Simulation summary

When orthorhombic GeSi2O6 in C222 (+1.6% [100] uniaxial strain) is calculated with HSE06@PBE, the calculated lowest direct bandgap is 6.468 eV.